[r2SCAN+rVV10] orthorhombic AgRb₃O₂ (Ibam): calculated energy gap = 1.92 eV